First-principles data

crystal	symmetry	system	theory	result	experiment
Zr₆CN₂	No. 162	-	r²SCAN	D_calc 6.50 g cm⁻³; E_compound − E_competing phases 41 meV/atom; cohesive energy (E_coh) 6.84 eV/atom; total DOS at the Fermi energy 0.50 per eV per atom	-
Ag₂GeSeS₂	No. 36	-	r²SCAN	D_calc 5.07 g cm⁻³; E_compound − E_competing phases 7 meV/atom; cohesive energy (E_coh) 3.28 eV/atom	-
AlNaTe₂	No. 140	-	r²SCAN	D_calc 4.30 g cm⁻³; E_compound − E_competing phases 12 meV/atom; cohesive energy (E_coh) 3.13 eV/atom	-
Cu₇KS₄	No. 1	-	r²SCAN	D_calc 5.21 g cm⁻³; E_compound − E_competing phases 27 meV/atom; cohesive energy (E_coh) 3.71 eV/atom	-
Th₂Y	No. 164	-	r²SCAN+D4	D_calc 9.52 g cm⁻³; E_compound − E_competing phases 46 meV/atom; total DOS at the Fermi energy 1.06 per eV per atom	-
Sc₁₅LuSr₁₆O₄₀	No. 8	-	r²SCAN	D_calc 4.59 g cm⁻³; E_compound − E_competing phases 75 meV/atom; cohesive energy (E_coh) 6.29 eV/atom	-
Be₁₅TiSi₁₆As₃₂	No. 82	-	r²SCAN	D_calc 4.09 g cm⁻³; E_compound − E_competing phases 37 meV/atom; cohesive energy (E_coh) 3.84 eV/atom	-
V₁₀BaO₁₅	No. 64	-	r²SCAN+U	D_calc 5.24 g cm⁻³; E_compound − E_competing phases -23 meV/atom	-
IrTiHf	No. 74	-	r²SCAN	D_calc 13.50 g cm⁻³; E_compound − E_competing phases -31 meV/atom; cohesive energy (E_coh) 6.90 eV/atom; total DOS at the Fermi energy 0.67 per eV per atom	-
Dy2Ir3Al9	Cmcm	-	r²SCAN	D_calc 8.23 g cm⁻³; E_compound − E_competing phases -150 meV/atom; total DOS at the Fermi energy 0.31 per eV per atom	-
KPrF4	Pnma	-	r²SCAN+rVV10	D_calc 4.70 g cm⁻³; E_compound − E_competing phases -43 meV/atom	-
In₆Se₇	No. 11	-	r²SCAN	D_calc 6.01 g cm⁻³; E_compound − E_competing phases 40 meV/atom; cohesive energy (E_coh) 3.11 eV/atom	-
TaLiN₂	No. 166	-	r²SCAN	D_calc 8.61 g cm⁻³; cohesive energy (E_coh) 6.01 eV/atom	-
Cd4TeSe3	I-42m	-	r²SCAN	D_calc 5.57 g cm⁻³; E_compound − E_competing phases 8 meV/atom; cohesive energy (E_coh) 2.47 eV/atom	-
MgSr₂TeO₆	No. 12	-	r²SCAN+rVV10	D_calc 5.70 g cm⁻³; E_compound − E_competing phases -73 meV/atom; cohesive energy (E_coh) 5.16 eV/atom	-
Ir₃Zr₅	No. 193	-	r²SCAN	D_calc 11.10 g cm⁻³; E_compound − E_competing phases 10 meV/atom; cohesive energy (E_coh) 7.04 eV/atom; total DOS at the Fermi energy 0.83 per eV per atom	-
UCsSbO₆	No. 74	-	r²SCAN	D_calc 6.26 g cm⁻³; E_compound − E_competing phases -37 meV/atom; cohesive energy (E_coh) 5.35 eV/atom	-
RhSrTeO₆	No. 149	-	r²SCAN	D_calc 5.42 g cm⁻³; E_compound − E_competing phases 9 meV/atom; cohesive energy (E_coh) 4.57 eV/atom	-
GaInZnO₄	No. 160	-	r²SCAN+rVV10	D_calc 6.45 g cm⁻³; E_compound − E_competing phases 24 meV/atom; cohesive energy (E_coh) 4.61 eV/atom	GaInZnO4 (R-3m): density = 6.1 g/cm³ (single crystal, epitaxial film, X-ray reflectivity)
HfCdO₃	No. 148	-	r²SCAN	D_calc 8.58 g cm⁻³; E_compound − E_competing phases 27 meV/atom; cohesive energy (E_coh) 5.96 eV/atom	-
Cr₃B₂	No. 127	no spin	r²SCAN	D_calc 6.71 g cm⁻³; cohesive energy (E_coh) 4.87 eV/atom; total DOS at the Fermi energy 0.719 per eV per atom	Cr3B2 (phase not stated): density = 6.13 g/cm³ (pycnometry)
Ti₄BN₂	No. 63	-	r²SCAN	D_calc 4.94 g cm⁻³; E_compound − E_competing phases 51 meV/atom; cohesive energy (E_coh) 6.34 eV/atom; total DOS at the Fermi energy 0.36 per eV per atom	-
ordered Mg₀.₂₅Zn₀.₇₅Te	No. 215	-	r²SCAN+rVV10	D_calc 5.15 g cm⁻³; E_compound − E_competing phases 17 meV/atom; cohesive energy (E_coh) 2.73 eV/atom	-
MgCdZn2S4	I-42m	-	r²SCAN	D_calc 3.80 g cm⁻³; E_compound − E_competing phases 23 meV/atom; cohesive energy (E_coh) 3.27 eV/atom	-
Ga₄CdP₄S	No. 160	-	r²SCAN+rVV10	D_calc 4.35 g cm⁻³; E_compound − E_competing phases 20 meV/atom; cohesive energy (E_coh) 3.62 eV/atom	-
AgCu₇P₁₆	No. 1	-	r²SCAN	D_calc 4.44 g cm⁻³; E_compound − E_competing phases 14 meV/atom; cohesive energy (E_coh) 3.66 eV/atom	-
Sc₃SbS	No. 15	-	r²SCAN	D_calc 4.39 g cm⁻³; E_compound − E_competing phases 117 meV/atom; cohesive energy (E_coh) 4.79 eV/atom; total DOS at the Fermi energy 0.72 per eV per atom	-
USrO₃	No. 62	-	r²SCAN	D_calc 7.72 g cm⁻³; E_compound − E_competing phases 24 meV/atom; cohesive energy (E_coh) 6.57 eV/atom	density = 7.78 g/cm³ (perovskite, from unit-cell volume)
SnAlAgS₄	No. 82	-	r²SCAN	D_calc 3.75 g cm⁻³; E_compound − E_competing phases 28 meV/atom; cohesive energy (E_coh) 3.77 eV/atom	-
ordered Ba₀.₁₂₅Ca₀.₈₇₅Zn₃O₄	No. 1	no spin	B3LYP	D_calc 4.73 g cm⁻³	-
TiRh4CdIn2	I4/mmm	-	r²SCAN	D_calc 10.47 g cm⁻³; E_compound − E_competing phases 62 meV/atom; cohesive energy (E_coh) 4.58 eV/atom; total DOS at the Fermi energy 0.48 per eV per atom	-
IrInO₄	No. 65	-	GGA-PBEsol	D_calc 8.65 g cm⁻³; E_compound − E_competing phases 54 meV/atom; total DOS at the Fermi energy 0.35 per eV per atom	-